Computed values

r²SCAN predicts that a Ga dangling bond with three N back-bonds where Mg replaces the Ga, near the SiO2/GaN interface on the polar faces (SiO2/GaN interface 1, gallium-polar (0001) orientation of the GaN, 0.6 Å into the GaN) (remark: one site in one model; shallow levels aren't counted) has an equilibrium defect charge state across the full band gap of GaN of 0.00 e.